First-principles data

According to rev-vdW-DF2, the band of the antisymmetric N-C stretch of CH2 bonded to C and N (mixed with the rock of CH3 bonded to C; rock of CH2 bonded to C and N; one mode per cell) at the reacting site after the step O-SiMe3* + SiH2(NEt2)2 → O-SiH2(NEt2)* + SiMe3(NEt2) (earlier: SiMe3(NMe2) binds at O-H and loses NMe2 as HNMe2) on α-cristobalite SiO2(101) slab bearing 4.9 single silanols (≡Si-OH) per square nanometer of surface (A_cell = 1.6 nm²) (remark: such values missed their lab check in r2SCAN+rVV10; the product may have lower forms) has a harm. freq. of 1143 cm^-1.